Calculated properties

Within r2SCAN, one excess Sn atom in cubic NiSi2 in Fm-3m (kick-out configuration on an Si site) is found to have a Bader charge of Sn of 0.56 e, a magnetic moment of Sn of 0 μB, a relaxation volume of 30.1 Å³, a shortest Sn-Ni distance of 2.49 Å and a shortest Sn-Si distance of 2.76 Å. A Br atom (bonded to H, and to Zr of the surface) of intact adsorbed HBr on clean monoclinic ZrO2(-111) surface (at a coverage of 0.75/nm²) was studied in r2SCAN on r2SCAN+rVV10 geometries (remark: at best metastable, as a reacted form is lower), where its Bader charge of Br (ground state) equals -0.13 e, its Bader charge of Br (with the core hole, counting its charge) equals 0.41 e and its adsorbate's gain of Bader electrons with the core hole (which overstates the charge transfer) equals 0.14. Within r2SCAN+rVV10, the reaction Ga(C2H5)3(g) + H* → Ga(C2H5)2* + C2H6(g) (exchange with a surface group; the molecule's C atom bonds to the surface group's H atom, and the rest of the molecule stays on the surface) at a surface N adatom on H-covered AlN(0001)-2×2 with N adatoms (1.00 nm² cell) is found to have a zero-point correction to the adsorption energy before reaction of 0.00 eV and a zero-point correction to the reaction energy (from the separated reactants to the separated products) of -0.01 eV. Randomly placed Ar atoms on Si sites in TiSi2 in Fddd (2.9 per 100 lattice sites, or 4% of the Si sites) was studied in r2SCAN on PBEsol geometries, where its density of states at the Fermi level equals 0.32 states/(eV atom). Within G0W0@ωB97X-D3(BJ)//ωB97X-D3(BJ), gaseous GeH2(OMe2) (name: (dimethyl ether)dihydridogermanium) is found to have a binding energy of occupied level 7 (counted from the highest, with levels of like energy grouped) of 15.7 eV, a binding energy of occupied level 8 (counted from the highest, with levels of like energy grouped) of 17.3 eV, a binding energy of occupied level 9 (counted from the highest, with levels of like energy grouped) of 17.4 eV and a binding energy of occupied level 10 (counted from the highest, with levels of like energy grouped) of 18.2 eV. Within r2SCAN+rVV10, layered hexagonal phase of GaN containing beryllium at 25% and tin at 25% of the cation sites, constrained to stay flat (unstressed, disorder represented by a single Ga24Be12Sn12N48 quasirandom cell) is found to have an effective coordination number of Ga of 3.5, a mean bond length of Ga of 1.929 Å, an effective coordination number of Be of 3.0, a mean bond length of Be of 1.716 Å, an effective coordination number of Sn of 4.2 and a mean bond length of Sn of 2.078 Å. Vanadium (V, which isn't a vacancy) on Li's site in ferroelectric LiTaO3 in R3c was studied in HSE06 (remark: this charge state isn't settled), where its distance from the V atom to its nearest neighbour, O (charge +1) equals 2.11 Å, its displacement of the V atom from the lattice site (charge +1) equals 0.22 Å, its distance from the V atom to its nearest neighbour, O (charge 0) equals 2.11 Å and its displacement of the V atom from the lattice site (charge 0) equals 0.35 Å. A lanthanum–vacancy defect pair (La(Zr)–V(O)) in HfZrO4 in Pc (at an O site coordinated by 1 Hf and 2 Zr (mean distance 2.11 Å), magnetic moment 1 μB in charge state +2 and 0 μB in charge state +1) was studied in DD-r2SCAN (remark: the host also self-traps holes; such values missed their lab check), where its vertical photoionization energy (hole release from charge +2) equals 2.23 eV.